Calculated properties

Calculations on Ni3Rh3Al2 (space group Pmmm) (on the lattice of Pt3Rh3Al2) with r2SCAN yield a density of states within about 0.2 eV of the Fermi energy of 0.999 states/eV per atom, a spin polarisation of the electronic states near the Fermi level of -30.10 % and a largest local spin magnetic moment μ_spin of 0.737 Bohr magnetons.
With rVV10, we obtain for C2H14F4O5SZr (space group P-1) a formation energy of -1.32 eV/atom.